crystal, space group, case, theory, remark, calculated HOMO-LUMO gap [eV]
Al4GaAs4Sb, "Cm, monoclinic", "V_As^× (site 4 of 4), simulation box of 30 atoms", LDA, -, 0.000
ordered WS1.75Se0.25, "P3m1, trigonal", "Fe_W (site 1 of 4), site fraction 1/16", HSEsol, "doubtful: the step to a band edge, which was taken from another method's bands, may not hold here", 0.000